Q: What does r2SCAN give for Pd3Se2 (C2/c)?
A: The electrons per atom (filled shells, Pd 4d) is 9.2, the band centre from the Fermi level (filled shells, Pd 4d) is -3.08 eV, the electrons per atom (filled shells, Se 4p) is 4.3 and the band centre from the Fermi level (filled shells, Se 4p) is -4.71 eV.

Task: estimate the r2SCAN result for MgAg2ZnIn (P3m1).
Answer: electrons per atom (filled shells, Ag 4d) 9.8, band centre from the Fermi level (filled shells, Ag 4d) -5.54 eV, electrons per atom (filled shells, Zn 3d) 10, band centre from the Fermi level (filled shells, Zn 3d) -7.46 eV, electrons per atom (filled shells, In 5s) 1.5 and band centre from the Fermi level (filled shells, In 5s) -5.67 eV

Q: What does r2SCAN give for Ba2PdGa10 (I4/mmm)?
A: The electrons per atom (filled shells, Ga 4p) is 2.2 and the band centre from the Fermi level (filled shells, Ga 4p) is -3.25 eV.

Task: estimate the r2SCAN result for KTlTeO3 (P-3).
Answer: electrons per atom (filled shells, Te 5s) 1.2, band centre from the valence band top (filled shells, Te 5s) -8.67 eV, electrons per atom (filled shells, Te 5p) 2.1, band centre from the valence band top (filled shells, Te 5p) -4.20 eV, electrons per atom (filled shells, O 2p) 5.0 and band centre from the valence band top (filled shells, O 2p) -2.36 eV

Task: estimate the r2SCAN result for Ba2Sn2Ge (C2/m).
Answer: electrons per atom (filled shells, Ba 5p) 6.0, band centre from the Fermi level (filled shells, Ba 5p) -14.31 eV, electrons per atom (filled shells, Sn 5s) 1.6, band centre from the Fermi level (filled shells, Sn 5s) -7.08 eV, electrons per atom (filled shells, Sn 5p) 3.2 and band centre from the Fermi level (filled shells, Sn 5p) -2.16 eV

Task: estimate the r²SCAN+U result for Ca2NiRhO6 (P2_1/c).
Answer: electrons per atom (filled shells, Ni 3d) 8.1, band centre from the valence band top (filled shells, Ni 3d) -2.88 eV, electrons per atom (filled shells, Rh 4d) 6.5, band centre from the valence band top (filled shells, Rh 4d) -4.77 eV, electrons per atom (filled shells, O 2p) 5.0 and band centre from the valence band top (filled shells, O 2p) -2.48 eV

Q: What does r2SCAN give for Pd6TeSe (Amm2)?
A: The electrons per atom (filled shells, Pd 4d) is 9.3, the band centre from the Fermi level (filled shells, Pd 4d) is -2.67 eV, the electrons per atom (filled shells, Te 5s) is 1.7, the band centre from the Fermi level (filled shells, Te 5s) is -12.72 eV, the electrons per atom (filled shells, Te 5p) is 3.9 and the band centre from the Fermi level (filled shells, Te 5p) is -5.29 eV.

Task: estimate the r²SCAN+rVV10 result for CsSrHoCl6 (P312).
Answer: electrons per atom (filled shells, Cs 5p) 6.0, band centre from the valence band top (filled shells, Cs 5p) -5.38 eV, electrons per atom (filled shells, Ho 5d) 1.7, electrons per atom (filled shells, Cl 3p) 5.6 and band centre from the valence band top (filled shells, Cl 3p) -0.79 eV

Q: What does r2SCAN give for MgRhZn (Amm2)?
A: The electrons per atom (filled shells, Rh 4d) is 8.9, the band centre from the Fermi level (filled shells, Rh 4d) is -2.14 eV, the electrons per atom (filled shells, Zn 3d) is 10 and the band centre from the Fermi level (filled shells, Zn 3d) is -7.23 eV.

Q: What does r2SCAN give for MgZn5Ga6 (P2/m)?
A: The electrons per atom (filled shells, Zn 3d) is 10, the band centre from the Fermi level (filled shells, Zn 3d) is -7.84 eV, the electrons per atom (filled shells, Ga 4s) is 1.4, the band centre from the Fermi level (filled shells, Ga 4s) is -6.13 eV, the electrons per atom (filled shells, Ga 4p) is 2.6 and the band centre from the Fermi level (filled shells, Ga 4p) is -4.14 eV.

Task: estimate the r2SCAN result for Ba3In2Sn4 (C2/m).
Answer: electrons per atom (filled shells, Ba 5p) 6.0, band centre from the Fermi level (filled shells, Ba 5p) -14.26 eV, electrons per atom (filled shells, In 5s) 1.2, band centre from the Fermi level (filled shells, In 5s) -5.87 eV, electrons per atom (filled shells, In 5p) 2.2 and band centre from the Fermi level (filled shells, In 5p) -3.29 eV

Task: estimate the r2SCAN result for LaTiAlGe2 (I-4m2).
Answer: electrons per atom (filled shells, La 5d) 2.3, band centre from the Fermi level (filled shells, La 5d) -2.49 eV, electrons per atom (filled shells, La 4f) 0.2, band centre from the Fermi level (filled shells, La 4f) -1.76 eV, electrons per atom (filled shells, Ti 3d) 2.9 and band centre from the Fermi level (filled shells, Ti 3d) -1.75 eV

Task: estimate the r2SCAN result for Zn2AlAsO6 (C2/c).
Answer: electrons per atom (filled shells, As 4p) 1.2, band centre from the valence band top (filled shells, As 4p) -5.54 eV, electrons per atom (filled shells, O 2p) 5.2 and band centre from the valence band top (filled shells, O 2p) -2.86 eV

Task: estimate the r2SCAN result for ZrRhZnIn (F-43m).
Answer: electrons per atom (filled shells, In 5s) 1.2, band centre from the Fermi level (filled shells, In 5s) -6.64 eV, electrons per atom (filled shells, In 5p) 2.7 and band centre from the Fermi level (filled shells, In 5p) -3.09 eV

Q: What does r²SCAN+rVV10 give for Sr5IrSnN2 (P4/mmm)?
A: The electrons per atom (filled shells, N 2p) is 4.5 and the band centre from the Fermi level (filled shells, N 2p) is -3.40 eV.

Task: estimate the r2SCAN result for Hf6NiGa2 (P-62m).
Answer: electrons per atom (filled shells, Hf 5d) 3.0, band centre from the Fermi level (filled shells, Hf 5d) -1.66 eV, electrons per atom (filled shells, Ni 3d) 8.7, band centre from the Fermi level (filled shells, Ni 3d) -2.78 eV, electrons per atom (filled shells, Ga 4s) 1.1 and band centre from the Fermi level (filled shells, Ga 4s) -6.54 eV

Task: estimate the r²SCAN+rVV10 result for LaMg3Bi3 (P6_3/m).
Answer: electrons per atom (filled shells, La 5d) 2.0, electrons per atom (filled shells, La 4f) 0.2, band centre from the valence band top (filled shells, La 4f) -1.19 eV, electrons per atom (filled shells, Bi 6s) 1.8, band centre from the valence band top (filled shells, Bi 6s) -10.57 eV and electrons per atom (filled shells, Bi 6p) 4.5

Q: What does r2SCAN give for La2Ni4CuP3 (P-4m2)?
A: The electrons per atom (filled shells, La 5d) is 2.4, the electrons per atom (filled shells, La 4f) is 0.2, the band centre from the Fermi level (filled shells, La 4f) is -2.20 eV, the electrons per atom (filled shells, Ni 3d) is 8.9, the band centre from the Fermi level (filled shells, Ni 3d) is -2.04 eV and the electrons per atom (filled shells, Cu 3d) is 9.7.

Q: What does r2SCAN give for Sr2Rh5B2 (R-3m)?
A: The electrons per atom (filled shells, Rh 4d) is 8.4, the band centre from the Fermi level (filled shells, Rh 4d) is -2.34 eV, the electrons per atom (filled shells, B 2p) is 2.4 and the band centre from the Fermi level (filled shells, B 2p) is -4.08 eV.

Q: What does r2SCAN give for LaTaNbRu2 (I-4m2)?
A: The electrons per atom (filled shells, La 5d) is 2.1, the band centre from the Fermi level (filled shells, La 5d) is -2.06 eV, the electrons per atom (filled shells, La 4f) is 0.2, the band centre from the Fermi level (filled shells, La 4f) is -1.71 eV, the electrons per atom (filled shells, Ta 5d) is 3.8 and the band centre from the Fermi level (filled shells, Ta 5d) is -2.40 eV.

Task: estimate the r²SCAN+rVV10 result for C8H9NO6 (P-1).
Answer: electrons per atom (filled shells, N 2p) 3.6 and band centre from the valence band top (filled shells, N 2p) -6.65 eV

Q: What does r2SCAN give for Am7O12 (R-3)?
A: The electrons per atom (filled shells, Am 6d) is 1.2, the band centre from the Fermi level (filled shells, Am 6d) is -4.43 eV, the electrons per atom (filled shells, Am 5f) is 6.1, the band centre from the Fermi level (filled shells, Am 5f) is -1.18 eV, the electrons per atom (filled shells, O 2p) is 4.7 and the band centre from the Fermi level (filled shells, O 2p) is -3.88 eV.

Q: What does r²SCAN+U give for 4H hexagonal perovskite BaCrO3?
A: The electrons per atom (filled shells, Ba 5p) is 5.9, the band centre from the Fermi level (filled shells, Ba 5p) is -11.28 eV, the electrons per atom (filled shells, Cr 3d) is 4.0, the band centre from the Fermi level (filled shells, Cr 3d) is -3.39 eV, the electrons per atom (filled shells, O 2p) is 5.0 and the band centre from the Fermi level (filled shells, O 2p) is -3.17 eV.

Q: What does r2SCAN give for NbPd2 (I4/mmm)?
A: The electrons per atom (filled shells, Nb 4d) is 4.0, the band centre from the Fermi level (filled shells, Nb 4d) is -2.91 eV, the electrons per atom (filled shells, Pd 4d) is 9.2 and the band centre from the Fermi level (filled shells, Pd 4d) is -3.65 eV.

Task: estimate the r2SCAN result for TbPdSb2 (P4/nmm).
Answer: electrons per atom (filled shells, Sb 5p) 3.4 and band centre from the Fermi level (filled shells, Sb 5p) -3.17 eV

Task: estimate the r²SCAN+rVV10 result for Ca3LaAs3 (P2_13).
Answer: electrons per atom (filled shells, La 5d) 2.1, electrons per atom (filled shells, La 4f) 0.2, band centre from the valence band top (filled shells, La 4f) -1.12 eV, electrons per atom (filled shells, As 4s) 1.7, band centre from the valence band top (filled shells, As 4s) -9.63 eV and electrons per atom (filled shells, As 4p) 4.6

Task: estimate the r²SCAN+rVV10 result for KPaBr5 (C2/c).
Answer: electrons per atom (filled shells, K 3p) 6.0, band centre from the valence band top (filled shells, K 3p) -14.15 eV, electrons per atom (filled shells, Pa 6d) 2.2, electrons per atom (filled shells, Pa 5f) 1.9, band centre from the valence band top (filled shells, Pa 5f) -1.24 eV and electrons per atom (filled shells, Br 4p) 5.3

Task: estimate the r2SCAN result for Y2IrPt3Al4 (P-4m2).
Answer: electrons per atom (filled shells, Al 3p) 2.2 and band centre from the Fermi level (filled shells, Al 3p) -3.55 eV

Task: estimate the r²SCAN+U+rVV10 result for Tl4VCl6 (P4/mnc).
Answer: electrons per atom (filled shells, Tl 6s) 1.9, band centre from the valence band top (filled shells, Tl 6s) -4.34 eV, electrons per atom (filled shells, Tl 6p) 0.8, electrons per atom (filled shells, V 3d) 3.6, band centre from the valence band top (filled shells, V 3d) -0.79 eV and electrons per atom (filled shells, Cl 3p) 5.5

Task: estimate the r2SCAN result for Ni8As (I4/mmm).
Answer: electrons per atom (filled shells, Ni 3d) 8.8, band centre from the Fermi level (filled shells, Ni 3d) -2.18 eV, electrons per atom (filled shells, As 4s) 1.7, band centre from the Fermi level (filled shells, As 4s) -12.71 eV, electrons per atom (filled shells, As 4p) 3.8 and band centre from the Fermi level (filled shells, As 4p) -5.82 eV

Q: What does r2SCAN give for SrMgIn2 (Cmcm)?
A: The electrons per atom (filled shells, In 5s) is 1.4, the band centre from the Fermi level (filled shells, In 5s) is -5.47 eV, the electrons per atom (filled shells, In 5p) is 2.8 and the band centre from the Fermi level (filled shells, In 5p) is -2.09 eV.

Task: estimate the r²SCAN+U result for Sr3Fe2CmO8 (Amm2).
Answer: electrons per atom (filled shells, Fe 3d) 5.6, band centre from the valence band top (filled shells, Fe 3d) -6.08 eV, electrons per atom (filled shells, Cm 6d) 1.2, band centre from the valence band top (filled shells, Cm 6d) -2.81 eV, electrons per atom (filled shells, Cm 5f) 7.1 and band centre from the valence band top (filled shells, Cm 5f) -1.62 eV